DFT results

Q: What does r2SCAN+rVV10 give for a near-interface V_O–H complex for a-Al2O3 on SnO(001) (at a depth of 1.1 Å in amorphous Al2O3 from interface 1) (remark: one site in one model; one charge is only metastable; the same calculation in HSE06 missed its lab check)?
A: The thermodynamic charge-state transition energy (0/-1) from the valence band top of SnO is 0.42 eV.